Simulation summary

With DFT (PBEsol), we obtain for the band of the rock of CH3 bonded to C (mixed with the C-C stretch of CH3 bonded to C; the 2nd highest in wavenumber of 3 such; 2 modes per cell) at the reacting site after the step O-HfCl3* + iPrOH → O-HfCl2(OiPr)* + HCl (earlier: HfCl4 binds at O-H and loses Cl as HCl) on SiO2(101) (α-cristobalite, 4.9 single silanols/nm²) (computational cell 1.6 nm² in area) (remark: such values missed their lab check in r2SCAN+rVV10; another conformer than in r2SCAN+rVV10; the product may have lower forms) a harmonic band position averaged over modes with intensities as weights of 887 cm^-1.